{"formula": "Sc2HfIr2", "sg": "P-3m1, #164", "case": "under uniaxial strain of +2.25% in the [11-20] direction", "xc": "PET-MAD-S 1.6 (machine-learned potential)", "lowest optical phonon frequency at Γ (imaginary shown as negative) [1/cm]": 112.3}